DFT results

compound & symmetry & system & method & remark & surface formation energy [J/m^2] \\
\hline
ScNi2Zn & P4/mmm & (110) surface, slab thickness = 4.4 Å & MACE-MPA-0 (machine-learned potential) & - & 1.15 \\
Sc2Ti2Sn2N & I4/mmm & (001) surface, slab thickness = 14.7 Å & LDA & doubtful: it includes the strain energy of another functional's geometry & 0.82 \\
NaO2Cl & C2/c & (110) surface, slab thickness = 12.9 Å & SevenNet-0 (machine-learned potential) & - & 0.15 \\
MoNiCu2 & P4mm & (110) surface, slab thickness = 7.3 Å & HSE & doubtful: it includes the strain energy of another functional's geometry & 2.08 \\